LC-ωPBE-D3(BJ)/SMD//B3LYP-D4 run on aqueous cleavage of the Si-O bond of C6H18O3Si3 (SMILES C[Si]1(C)O[Si](C)(C)[O:2][Si:1](C)(C)O1, between its mapped atoms) by OH⁻, 3 additional explicit H₂O, etchant at 1 mol L⁻¹, associative reaction path (remark: this method missed its lab check) finished: Δ‡G at 25 °C (greatest increase from the reactants or any preceding local minimum) = 72.9 kJ/mol, log10 of the Eyring rate constant per bond (s⁻¹) at 25 °C and 1 M etchant = 0.0